With rVV10, we obtain for monoclinic C₂H₁₀N₂OSe₃W in P2₁/c, monoclinic (in the C₂H₁₀N₂OS₃W lattice) (remark: doubtful: two programs disagree under rVV10) an electron effective mass m* of 3.03 m_0.
With r2SCAN, we obtain for monoclinic Ca₂Y₃ScO₈ in Cm, monoclinic an electron effective mass m* of 0.86 m_0.
With PBEsol, we obtain for orthorhombic ordered Cs₀.₅Rb₁.₅PBr₅ in Pmm2, orthorhombic (remark: doubtful) an electron effective mass m* of 0.63 m_0.
Calculations on orthorhombic SNF₃ in Pnma, orthorhombic (at 4 GPa) with rev-vdW-DF2 yield an electron effective mass m* of 0.78 m_0.
With WC, we obtain for tetragonal AgHBr₂ in I4/mcm, tetragonal an electron effective mass m* of 0.19 m_0.
With GFN1-xTB (tight binding), we obtain for rhombohedral ordered Sn₀.₁₂₅Si₀.₈₇₅C in R3m, rhombohedral (under biaxial strain of +2% in the (0001) plane, other dimensions fixed) an electron effective mass m* of 0.75 m_0.
Calculations on RbLiMoO4 in P31c (+0.5% biaxial strain in the (0001) plane) with PBEsol (remark: doubtful) yield an electron effective mass m* of 4.50 m_0.
Calculations on monoclinic C₆F₆ in P2₁/c, monoclinic with HSE06+D3(BJ) yield an electron effective mass m* of 0.66 m_0.
Calculations on Li2TlGaSe4 in I-42m (+4.5% shear strain between [001] and [110]) with PBEsol yield an electron effective mass m* of 0.12 m_0.
With PBEsol, we obtain for B8AsP3Sb4 in C2 an electron effective mass m* of 0.28 m_0.
Calculations on orthorhombic iron tetraphosphide (FeP₄) in C222₁, orthorhombic with PBEsol yield an electron effective mass m* of 0.58 m_0.
With rVV10, we obtain for O in P42/mnm an electron effective mass m* of 1.65 m_0.
With optB88-vdW, we obtain for rhombohedral K₂CdSnBr₆ in R3, rhombohedral an electron effective mass m* of 0.40 m_0.
Calculations on orthorhombic Ga₂GeTe in Aem2, orthorhombic with r2SCAN yield an electron effective mass m* of 0.03 m_0.
Calculations on HfTiSi2C4 in P3m1 with r2SCAN yield an electron effective mass m* of 0.63 m_0.
Calculations on α-tellurium dioxide in P4₁2₁2, tetragonal ((001)-plane biaxial strain: +2%) with PBEsol yield an electron effective mass m* of 0.81 m_0.